Crystal	Space group	Case	Method	Remark	Result
the aqueous conversion of [TeF4(H2O)] (distorted square pyramidal, singlet) to [TeF4(H2O)2] (octahedral, singlet)	-	balanced by liquid water	ωB97M-V/SMD//B3LYP-D4 with no outer waters	not checked against measurements	standard Gibbs energy change at 25 °C 13.8 kJ/mol
Cu₂O	Pn-3m	Cl-for-O substitution complexed with an O-site vacancy, charge state +1	r2SCAN meta-GGA	-	Bader charge of Cu (one atom 0.5 Å from the defect's centre) 0.15 e; Bader charge of Cu (mean over 3 atoms 2.8 Å from the defect's centre) 0.26 e; Bader charge of Cu (mean over 6 atoms 3.0 Å from the defect's centre) 0.57 e; Bader charge of Cu (one atom 3.2 Å from the defect's centre) 0.51 e; Bader charge of Cu (mean over 2 atoms 3.3 Å from the defect's centre) 0.51 e; Bader charge of O (one atom 3.5 Å from the defect's centre) -1.10 e
amorphous SiO₂ with a surface OH concentration of 4.1 per nm²	-	reaction O-H* + SiMe3Cl → O-SiMe3* + HCl (first ligand exchange), 1.45 nm² slab cell	transition-state theory on ωB97M-V//r2SCAN+rVV10	r2SCAN+rVV10 missed its lab check on barriers; one patch of a glass that a learned potential made; the reference surface relaxed to a lower form	log10 of the rate of crossing the barrier in s⁻¹ (from the gas at 1 Torr, per free site, 100 °C) -7.2; log10 of the rate of crossing the barrier in s⁻¹ (from the gas at 1 Torr, per free site, 200 °C) -5.6; log10 of the rate of crossing the barrier in s⁻¹ (from the gas at 1 Torr, per free site, 300 °C) -4.6; log10 of the rate of crossing the barrier in s⁻¹ (from the gas at 1 Torr, per free site, 400 °C) -3.9; log10 of the rate constant of crossing the barrier in s⁻¹ (from the adsorbed state, 100 °C) -6.3; log10 of the rate constant of crossing the barrier in s⁻¹ (from the adsorbed state, 200 °C) -2.5
non-crystalline In–Ga–Zn oxide with [In]:[Ga]:[Zn] = 3:2:1	-	O atom (bonded to 2 In and 2 Ga; 3.76 Å from the defect) at interstitial H (charge +1; as a hydroxyl; nearest metals In at 2.6 Å, Ga at 2.6 Å, In at 2.8 Å, In at 3.1 Å and In at 3.1 Å)	r2SCAN meta-GGA	such values missed their lab check; a learned potential made the glass; includes a lasting rearrangement of the glass	quadrupole coupling C_Q of ¹⁷O 1.99 MHz; field-gradient asymmetry η 0.87
quartz-type GeO₂	-	Mo interstitial, each chemical potential set to the energy per atom of the pure element	rev-vdW-DF2 with HSE06 band edges	a lower state may be missing; an unsure finite-size correction; not checked against measurements	formation energy with Fermi level in mid gap 0.21 eV; most stable charge with Fermi level in mid gap 2 e
TaC	Fm-3m	O trapped at a vacancy of Ta	r2SCAN meta-GGA	not checked against measurements	log10 of the vacancies per host atom needed to trap half of the O (100 °C) -39.7; log10 of the vacancies per host atom needed to trap half of the O (400 °C) -22.7; log10 of the vacancies per host atom needed to trap half of the O (800 °C) -14.8
gaseous BH3(OH2)	-	name: aquatrihydridoboron	binary-encounter-Bethe (BEB) theory on Hartree-Fock orbitals with an ωB97M-V threshold	not checked against measurements	total electron-impact ionization cross section at 12 eV 0.112 Å²; total electron-impact ionization cross section at 15 eV 0.815 Å²; total electron-impact ionization cross section at 20 eV 2.00 Å²; total electron-impact ionization cross section at 30 eV 3.82 Å²; total electron-impact ionization cross section at 50 eV 5.25 Å²; total electron-impact ionization cross section at 70 eV 5.56 Å²
OH-terminated amorphous Ta₂O₅ (4.7 OH nm⁻²)	-	tricarbonyl(trimethylenemethane)ruthenium adsorbed on a full inhibitor layer of trimethoxy(propyl)silane (bound by Si(nPr)(OMe)3 + H* → SiC5H13O2* + CH4O; 1.6 per nm²), 1.27 nm² surface unit cell, gas-phase pressure of 10 Pa	transition-state theory on rev-vdW-DF2//r2SCAN+rVV10	not checked against measurements; one patch of a glass that a learned potential made; the slab has a lower form; with estimated vibrations	log10 of the equilibrium fractional coverage by the intact molecule, ignoring reactions (250 °C) -8.5